Computed values

formula & space group & case & theory & remark & electron affinity [eV] \\
\hline
Cl2 Cr1 O2 Tl1 & Pmm2, #25 & sheet, 2 layers & DFT-HSE06 & doubtful & 6.39 \\
Al2 In2 N3 P1 & P3m1, #156 & (11$\bar{2}$0)-oriented surface, 6.8 Å film & DFT-PBEsol & - & 4.23 \\